When Zr replacing Nb (Zr_Nb) (site 2 of 2) in triclinic Nb2MoO8 (space group No. 1) (site fraction 1/6) is calculated with RS-DDH (remark: doubtful), the total spin magnetic moment of the cell is 0.500 μ_B and the largest atomic spin magnetic moment is 0.212 μ_B.
When the (10-10) hexagonal MoCo2 surface (space group No. 194) (4.0 Å thick layer) is calculated with DFT-HSE06, the computed band gap is 0.00 eV.
When the (10-10) surface of Ti6N2O (space group P-31m) (17.8 Å film) is calculated with DFT-HSE06, the density of electronic states g(E) within roughly 0.2 eV on either side of the Fermi level is 0.370 states/eV per atom.
We ran DFT-r2SCAN on Mg substituting for Cu in L12 AuCu3 (space group Pm-3m) (1 in 24) (remark: doubtful) and found that its density of electronic states g(E) within roughly 0.4 eV on either side of the Fermi level is 0.291 states/eV per atom.
We ran MVS on the (110) orthorhombic Ag2SnTiS4 surface (space group No. 31) (10.5 Å thick layer) and found that its CBM depth below vacuum is 4.14 eV.
We ran DFT-PBEsol on a (001)-oriented film of PtCu4 (approximately 7 Å thick) and found that its cell parameter a is 5.748 angstrom, its ⟨dNN⟩ is 2.512 angstrom and its geometric thickness (center to center of the outermost atoms) is 5.508 angstrom.
When Mg replacing Si (Mg_Si) in A15 trichromium silicide (site fraction 1/8) is calculated with PET-OMat-S (machine-learned potential), the substitutional energy is 3.81 eV.
When a neutral Ge interstitial in LaCoGe (space group P4/nmm) (24-atom cell, from the pure elements) is calculated with PET-OMat-S (machine-learned potential), the ΔEf is 1.60 eV.
When the (11-20) surface of CaHgBr2 (space group R-3m) (10.4 Å film) is calculated with DFT-HSE06 (remark: doubtful: the result may owe much to the strain of another method's geometry), the computed band gap is 3.04 eV.
We ran DFT-HSE06 on the (100) surface of Ta4Ga2N (space group Pbam) (3.6 Å film) and found that its work function φ is 4.15 eV.
When monoclinic Sr4PSbICl (space group No. 10) is calculated with DFT-PBEsol, the computed band gap is 0.94 eV.
When the (10-10) trigonal RuRh2Ga3 surface (space group No. 164) (3.7 Å thick layer) is calculated with DFT-PBEsol, the density of electronic states g(E) within roughly 0.2 eV on either side of the Fermi level is 1.236 states/eV per atom.
When B replacing N (B_N) in hexagonal Zr5Ge3N (space group No. 193) (site fraction 1/4) is calculated with optB88-vdW, the density of electronic states g(E) within roughly 0.4 eV on either side of the Fermi level is 0.497 states/eV per atom.
When tetragonal SrAuCuSi2 (space group No. 119) is calculated with r²SCAN+SOC, the density of electronic states g(E) within roughly 0.2 eV on either side of the Fermi level is 0.300 states/eV per atom.
When P replacing O (P_O) (site 2 of 3) in monoclinic KInGe2O6 (space group No. 15) (site fraction 1/24) is calculated with DFT-PBEsol, the total spin magnetic moment of the cell is 1 μ_B and the largest atomic spin magnetic moment is 0.398 μ_B.
We ran DFT-HSE06 on Bi replacing Te (Bi_Te) (site 2 of 4) in tetragonal Hg8SeTe7 (space group No. 111) (site fraction 1/14) and found that its substitutional energy is 1.43 eV.